Simulation summary

formula, symmetry, method, remark, result
La4SbAs3, Pmmm, r2SCAN+rVV10, "metallic, and in good metals electrons carry most of the heat", Pugh ratio (K/G) 1.62; v_l 4.48 km/s; transverse sound velocity 2.61 km/s; average sound speed v_avg 2.89 km/s; Debye characteristic temperature 275 K; minimum phonon thermal conductivity 0.55 W/mK
LaMgNi8B2, P6/mmm, r²SCAN, -, L* 83; a* (CIELAB colour) -1; b* 8; chroma (C*_ab) 8
orthorhombic Ge1 Mg1 Ni1 O4, No. 74, HSE06, -, calculated energy band gap 4.17 eV
monoclinic Ba3PbI2 (barium lead iodide), No. 15, r2SCAN+rVV10, -, electronic DOS at the Fermi energy 0.062 per eV per atom
TiSn2O6, P42/mnm, r²SCAN, -, effective mass of holes in the a–b plane 1.5 m₀; m_h* along c 1.9 m₀
tetragonal C1 Cr2 La1 Si2, No. 123, r²SCAN, -, Re ε_r at 633 nm wavelength 7.1; imaginary relative permittivity (2nk) at 633 nm 17
triclinic NH4B6PO10(OH)4·H2O, No. 2, r2SCAN + spin-orbit coupling, -, energy separation of the spin-split valence bands 0.00 meV; k-linear spin-splitting coefficient of the valence band 0.00 eV Å; SOC-induced conduction-band spin splitting 0.00 meV; conduction band spin splitting parameter α_c 0.00 eV Å
monoclinic Y6PtS5 (yttrium platinum sulfide), No. 12, r²SCAN, -, interband ε_2 at 3 eV 3.0; interband ε_2 at 5 eV 4.6
orthorhombic I2 Rb5 Te2, No. 64, r2SCAN+rVV10, -, magnetization 0.029 T
orthorhombic La3Cu4Zn4 intermetallic, No. 71, r²SCAN, -, enthalpy of formation -0.25 eV per atom
trigonal MnScIrO6 (manganese scandium iridium oxide), No. 163, HSE06, -, calculated band gap in one spin channel 3.15 eV
tetragonal BaAu2Bi2 intermetallic, No. 139, r2SCAN+rVV10, -, V_zz(Ba) 6.43 ×10²¹ V/m²; Ba quadrupolar asymmetry parameter η_Q 0.00; Ba quadrupolar coupling magnitude 36.7 MHz; highest ν_NQR(Ba) 18.3 MHz; V_zz(Bi) -47.5 ×10²¹ V/m²; Bi quadrupolar asymmetry parameter η_Q 0.00
tetragonal Cs2RbUF8 (cesium rubidium uranium fluoride), No. 119, r2SCAN+U, -, hull distance 10 meV per atom; calculated density 4.84 g/cm^3
Cd5GeBr12, C2/m, r2SCAN+rVV10, -, CBM effective mass 0.42 m₀
monoclinic As1 Se2, No. 5, r2SCAN+rVV10, -, elastic stiffness C11 85.1 GPa; elastic stiffness C12 20.0 GPa; elastic stiffness C13 16.7 GPa; elastic stiffness C22 26.7 GPa; elastic stiffness C23 5.2 GPa; elastic stiffness C33 22.3 GPa
Mn3In2I8, C2/m, r2SCAN+U+rVV10, -, calculated minimum vertical gap between the valence and conduction bands 1.99 eV; calculated E_g^SOC 1.81 eV
monoclinic K3NaCe2O6 (potassium sodium cerium oxide), No. 12, HSE06, -, calculated minimum vertical gap between the valence and conduction bands 4.39 eV; calculated E_g^SOC 4.25 eV
tetragonal RhIrGa2 intermetallic, No. 123, r²SCAN, "metallic, and in good metals electrons carry most of the heat", Pugh ratio (K/G) 3.16; v_l 4.96 km/s; transverse sound velocity 2.34 km/s; average sound speed v_avg 2.63 km/s; Debye characteristic temperature 328 K; minimum phonon thermal conductivity 0.94 W/mK
orthorhombic Li5ThP3 (lithium thorium phosphide), No. 63, r²SCAN, -, CBM effective mass 0.42 m₀
orthorhombic LaAgSi2 (lanthanum silver silicide), No. 63, r²SCAN, "metallic, and in good metals electrons carry most of the heat", Pugh ratio (K/G) 1.61; v_l 5.25 km/s; transverse sound velocity 3.06 km/s; average sound speed v_avg 3.39 km/s; Debye characteristic temperature 369 K; minimum phonon thermal conductivity 0.85 W/mK
monoclinic Ca1 O8 Te1 Ti2, No. 12, r2SCAN shifted to the HSE06 gap, -, refractive index extrapolated to infinite wavelength 2.03; electronic contribution to the dielectric constant 4.12; refractive index at a wavelength of 589 nm 2.08; birefringence Δn at long wavelengths 0.180; double refraction for 589 nm light 0.196; Abbe value 28
triclinic C18H15NO4, No. 2, r2SCAN+rVV10, -, average Bader charge of C 0.27 e; average Bader charge of H 0.09 e; average Bader charge of O -1.20 e; average Bader charge of N -1.33 e
tetragonal CsK2Cu2F7 (cesium potassium copper fluoride), No. 139, r2SCAN+U, -, K quadrupolar coupling magnitude 1.35 MHz; highest ν_NQR(K) 0.676 MHz; V_zz(Cu) 29.8 ×10²¹ V/m²; Cu quadrupolar asymmetry parameter η_Q 0.00; Cu quadrupolar coupling magnitude 158 MHz; highest ν_NQR(Cu) 79.2 MHz
Y5Zn2Te2, Cmcm, r2SCAN+rVV10, -, electronic DOS at the Fermi energy 0.67 per eV per atom